DFT results

Q: What does r2SCAN meta-GGA give for the neutral point defect V_O in ScCu2O4 (I41/a, no. 88) (calculated in a cell of 28 atoms)?
A: The DOS near EF (about ±0.4 eV) is 0.234 states/eV per atom, the spin polarization near EF is 64.92 %, the net spin magnetic moment per cell is 4 μB and the largest on-site spin moment is 0.531 μB.

Q: What does r2SCAN-L give for the point defect Hf_Yb in YbH2O2Cl (P21/m, no. 11) (25% Hf doping)?
A: The DOS near EF (about ±0.4 eV) is 0.155 states/eV per atom.